Within r²SCAN+rVV10, MeOH adsorbed on a free monolayer of MoSe2 (adsorbed as the whole molecule, 0.66 per square nanometre) is found to have a shortest adsorbate-surface O(ads)···Se(surf) contact (non-bonded) of 3.30 Å, a maximum change in C–O bond length upon adsorption of 0.002 Å, a maximum change in O–H bond length upon adsorption of 0.002 Å and a maximum change in C–H bond length upon adsorption of 0.001 Å.